{"compound": "Rh", "space_group": "Fm-3m, No. 225", "system": "relaxed [111] tensile loading at a fixed hydrostatic pressure of −2 GPa, stress and strain measured from equilibrium at that pressure", "method": "DFT-r2SCAN", "remark": "run without spin, though a magnetic state lies lower at the highest stress", "separation of the neighboring rhodium atoms pulled apart most under tensile loading to 0% strain [angstrom]": 2.694, "separation of the neighboring rhodium atoms pulled apart most under tensile loading to 1% strain [angstrom]": 2.710, "separation of the neighboring rhodium atoms pulled apart most under tensile loading to 2.5% strain [angstrom]": 2.734, "separation of the neighboring rhodium atoms pulled apart most under tensile loading to 5% strain [angstrom]": 2.776, "separation of the neighboring rhodium atoms pulled apart most under tensile loading to 7.5% strain [angstrom]": 2.819}